Calculated properties

compound  space group  method  largest long-lived d-shell local moment in the paramagnetic state [μ_B]  largest unscreened (instantaneous) d-shell local moment [μ_B]  quasiparticle mass enhancement
WMoPt2  Cmmm  PBEsol+DMFT  0.139  1.753  1.056
Nb7Cr  I4/mmm, No. 139  PBEsol+DMFT  0.636  2.153  1.202